First-principles data

Cu8Pt6CoFe (P-1) was studied in HSE (remark: doubtful: it includes the strain energy of another functional's geometry), where its energy of mixing from CoPt3Cu4 and FePt3Cu4 in the C2/m structure equals -5.017 meV/atom.